Calculations on the (100) surface plane of tetragonal CaMnFeSi₂ in #119 (slab thickness = 3.8 Å) with BLYP (remark: doubtful) yield a density of states within about 0.2 eV of the Fermi level of 0.536 states/eV per atom and a spin polarisation near the Fermi level of 18.98 %. With LDA, we obtain for the (101) surface plane of tetragonal Tl₂SeI₄ in #139 (slab thickness = 11.7 Å) an electron affinity of 4.17 eV. Calculations on monoclinic In₁₂Ga₃Si₂N₁₃ in #5 (dopants far apart) with r²SCAN yield a net spin moment of the cell of 2 μB, a largest spin moment on one atom of 0.245 μB and an interaction energy of the pair (negative for attraction) of -0.595 eV. Calculations on V_Si× in hexagonal La₂Ni₂GeSi in #187 (24 atoms per supercell, pure elements as reference) with r²SCAN yield a formation energy of 2.60 eV.